DFT results

polar orthorhombic HfO2 (Pca21), Y–vacancy defect pair (YHf–VO), charge +2, spin 1/2, on the O site with 3 Hf at a mean 2.10 Å, about C1 symmetry, nucleus: Hf with 7 O at 2.08 to 2.23 Å, 2.11 Å from the atom with the most spin; r²SCAN on HSE06 geometries (remark: the electron may be partly the host's own); net spin within the atom's Voronoi cell: -0.007 electrons
hexagonal La2O3 (P-3m1), F–Zr defect pair (FO–ZrLa), charge -1, spin 1/2, on the O site with 6 La at a mean 2.73 Å, about C1 symmetry, nucleus: La with 6 O at 2.35 to 2.93 Å and 1 F at 2.77 Å, with the most spin; DD-PBE0 on HSE06 geometries (remark: the cell is far too small for this state); net spin within the atom's Voronoi cell: 0.118 electrons
4H-SiC, Ca-on-Si substitution (CaSi), 4H polytype, charge 0, spin 1, on the quasi-cubic site of Si, about Cs symmetry, nucleus: Si with 4 C at 1.86 to 1.91 Å, 1.86 Å from the atom with the most spin, mean of 4 alike; r²SCAN on HSE06 geometries; net spin within the atom's Voronoi cell: 0.001 electrons
Si-I, Bi–vacancy defect pair (BiSi–VSi), charge 0, spin 1/2, about Cs symmetry, nucleus: Si with 3 Si at 2.34 to 2.35 Å, 3.85 Å from the atom with the most spin; r²SCAN on HSE06 geometries (remark: the ground state is unsure; may be spin-contaminated); net spin within the atom's Voronoi cell: -0.384 electrons
HfZrO4 (Pc), La on Hf's site next to Sc on Hf's site, polar orthorhombic phase, Hf and Zr in alternate (001) planes, charge -1, spin 1/2, about C1 symmetry, nucleus: Sc with 7 O at 2.06 to 2.31 Å, part of the defect, 2.1 Å from the atom with the most spin; HSE06 (remark: this charge is never the stable one); net spin within the atom's Voronoi cell: -0.011 electrons; local s-channel spin population (PAW-sphere projection): -0.002 electrons; PAW-sphere p spin population of the atom: -0.002 electrons; Nd↑ − Nd↓ in the atom's PAW sphere: -0.010 electrons
tetragonal rutile SnO2, N–N defect pair (NO–NO), charge -1, spin 1/2, about Cs symmetry, nucleus: Sn with 5 O at 2.05 to 2.08 Å and 1 N at 2.11 Å, 2.11 Å from the atom with the most spin, mean of 2 alike; HSE06; net spin within the atom's Voronoi cell: -0.005 electrons; local s-channel spin population (PAW-sphere projection): -0.007 electrons; PAW-sphere p spin population of the atom: -0.008 electrons; Nd↑ − Nd↓ in the atom's PAW sphere: 0.002 electrons; atomic f spin population ρf (PAW sphere): 0.004 electrons
zinc-blende GaP (F-43m), Mg on Ga's site next to Mg on Ga's site, charge -1, spin 1/2, about C2v symmetry, nucleus: Ga with 4 P at 2.35 to 2.37 Å, 5.97 Å from the atom with the most spin, mean of 2 alike; r²SCAN on HSE06 geometries (remark: probably depends on the cell's size); net spin within the atom's Voronoi cell: 0.009 electrons
zinc-blende GaAs (F-43m), As on Ga's site next to Ga on As's site, charge +1, spin 1/2, about Cs symmetry, nucleus: Ga with 4 As at 2.45 to 2.47 Å, 6.17 Å from the atom with the most spin, mean of 2 alike; PBEsol on HSE06 geometries (remark: probably depends on the cell's size; sensitive to the k-mesh); net spin within the atom's Voronoi cell: 0.017 electrons
hafnon (HfSiO4), Ti–vacancy defect pair (TiHf–VSi), charge -3, spin 1/2, about Cs symmetry, nucleus: Hf with 8 O at 1.92 to 2.36 Å, 4.5 Å from the atom with the most spin; r²SCAN on HSE06 geometries; net spin within the atom's Voronoi cell: 0.002 electrons
wurtzite GaN (P63mc), Mn on Ga's site next to Si on Ga's site, charge 0, spin 5/2, about Cs symmetry, nucleus: Mn with 4 N at 2.07 to 2.13 Å, part of the defect and with the most spin; r²SCAN on HSE06 geometries; net spin within the atom's Voronoi cell: 4.487 electrons
zinc blende Si0.5Ge0.5 (F-43m), Hg-on-Si substitution (HgSi), an ordered alloy, charge +1, spin 3/2, about Td symmetry, nucleus: Si with 4 Ge at 2.40 Å, 7.87 Å from the atom with the most spin, mean of 12 alike; r²SCAN on HSE06 geometries (remark: the ground state is unsure; probably depends on the cell's size; sensitive to the k-mesh); net spin within the atom's Voronoi cell: 0.018 electrons
C (Fd-3m), B on C's site next to S on C's site, charge 0, spin 1/2, about Cs symmetry, nucleus: S with 3 C at 1.70 to 1.76 Å and 1 B at 1.72 Å, part of the defect and with the most spin; DD-PBE0 on HSE06 geometries; net spin within the atom's Voronoi cell: 0.337 electrons
zinc blende InP (F-43m), Ga-on-P substitution (GaP), charge +3, spin 1/2, about Cs symmetry, nucleus: In with 4 P at 2.54 to 2.58 Å, 6.51 Å from the atom with the most spin, mean of 2 alike; DD-PBE0 on HSE06 geometries (remark: this charge is never the stable one); net spin within the atom's Voronoi cell: 0.008 electrons
ZrSiO4 (I41/amd), F–H defect pair (F_{O}–H_{i}), charge -1, spin 1/2, about C1 symmetry, nucleus: O with 1 Si at 1.61 Å and 2 Zr at 2.20 to 2.23 Å, 2.23 Å from the atom with the most spin; r²SCAN on HSE06 geometries; net spin within the atom's Voronoi cell: 0.030 electrons
beta-Si3N4 (P63/m), Ir in an interstitial position (Ir_{i}), charge -2, spin 1/2, about C3h symmetry, nucleus: Si with 4 N at 1.72 to 1.74 Å, 6.05 Å from the atom with the most spin, mean of 6 alike; DD-PBE0 on HSE06 geometries (remark: this charge is never the stable one); net spin within the atom's Voronoi cell: 0.000 electrons
m-ZrO2, Ga–Nb defect pair (GaZr–NbZr), charge -1, spin 1/2, about C1 symmetry, nucleus: Zr with 7 O at 2.06 to 2.27 Å, 3.43 Å from the atom with the most spin; DD-PBE0 on HSE06 geometries; net spin within the atom's Voronoi cell: 0.007 electrons